Calculated properties

We ran r2SCAN meta-GGA on orthorhombic ZnCu<sub>3</sub> (Pmmn) and found that its 3d orbital population per Cu atom (occupied states) is 9.8, its occupied Cu 3d band centre relative to E<sub>F</sub> is -3.20 eV, its 3d orbital population per Zn atom (occupied states) is 10 and its occupied Zn 3d band centre relative to E<sub>F</sub> is -7.67 eV.

We ran r2SCAN+rVV10 on monoclinic C<sub>3</sub>H<sub>8</sub>N<sub>4</sub>O<sub>2</sub>S (P2<sub>1</sub>/c) and found that its 2p orbital population per C atom (occupied states) is 1.8, its centre of gravity of the occupied C 2p states with respect to the top of the valence band is -6.25 eV, its 1s orbital population per H atom (occupied states) is 0.5, its centre of gravity of the occupied H 1s states with respect to the top of the valence band is -7.74 eV, its 2p orbital population per O atom (occupied states) is 4.7 and its centre of gravity of the occupied O 2p states with respect to the top of the valence band is -3.19 eV.